Task: estimate the r2SCAN+rVV10 result for CdZnFe2Ti8 (space group #139) (uniaxial strain ∥ [001]: +0.75%).
Answer: density of states within about 0.4 eV of the Fermi level 0.700 states/eV per atom, energy relative to the unstrained cell 0.332 meV/atom and uniaxial stress, positive in tension 0.791 GPa